Simulation summary

monoclinic SmKP$_{2}$S$_{7}$ in P2$_{1}$/c by DFT-r2SCAN => elastic modulus c$_{46}$ 1.6 GPa
orthorhombic SiNF in Pmn2$_{1}$ by r2SCAN+rVV10 => elastic modulus c$_{44}$ 37.8 GPa, elastic modulus c$_{55}$ 131 GPa, elastic modulus c$_{66}$ 15.3 GPa
orthorhombic SnIrMg in Pnma by DFT-r2SCAN => elastic modulus c$_{44}$ 40.2 GPa, elastic modulus c$_{55}$ 61.0 GPa, elastic modulus c$_{66}$ 38.7 GPa
monoclinic Sn$_{2}$Ga$_{4}$Sr$_{3}$ in C2/m by DFT-r2SCAN => elastic modulus c$_{11}$ 71.9 GPa, elastic modulus c$_{12}$ 23.3 GPa, elastic modulus c$_{13}$ 25.4 GPa, elastic modulus c$_{22}$ 117 GPa, elastic modulus c$_{23}$ 21.8 GPa, elastic modulus c$_{33}$ 92.1 GPa